{"formula": "Ba1 Bi1 Mg2 Sb1", "sg": "Pnma, orthorhombic", "case": "wavelength: 980, thickness: 1000, diameter: 20, bias: 1, gap: HSE06, bands: hse06", "xc": "a photodiode's simulation (drift-diffusion, with HSE06's gap and carriers and r²SCAN's spectrum)", "bandwidth (BW) as a photodiode [GHz]": 5.59, "quantum efficiency at a wavelength of 980 nm [%]": 96, "bandwidth × quantum efficiency [GHz]": 5.34, "photodiode saturation current density [A/cm²]": 659.0}
{"formula": "LiSc3O3N", "sg": "Pm-3m", "xc": "DFT-PBEsol", "theoretical electronic band gap [eV]": 0.00}
{"formula": "F3 N1", "sg": "R3m, rhombohedral", "xc": "the Bethe-Salpeter equation for an X-ray absorption spectrum (on r²SCAN's bands)", "BSE-calculated cross-section σ at the first peak of the nitrogen K-edge NEXAFS spectrum [Mb]": 24.6}
{"formula": "Cd1 Te2", "sg": "Pa-3, cubic", "case": "temperature: 600, bands: hse06, carriers: electrons, doping: 19", "xc": "AMSET without the carriers' screening of phonons (r²SCAN's bands fitted to HSE06's, with spin-orbit coupling)", "polar optical phonon (POP) fraction of intrinsic electron scattering at 600 K [%]": 87, "1/τ_POP (electrons, pure crystal, 600 K) [per ps]": 125.1, "thermoelectric power from AMSET for 10¹⁹ electrons/cm³ at 600 K [uV/K]": -413}